{"compound": "crystalline AgTi on an a-HfSiO4 substrate, interfacial oxygen 2 nm⁻²", "method": "r²SCAN", "remark": "a learned potential made the glass", "electrode work function (WF) after interface cleavage [eV]": 4.168, "rigid work of separation [J m⁻²]": 1.835}
{"compound": "MgRu on an a-Al2O3 substrate", "method": "r²SCAN", "remark": "a learned potential made the glass", "electrode work function (WF) after interface cleavage [eV]": 3.287, "rigid work of separation [J m⁻²]": 1.772}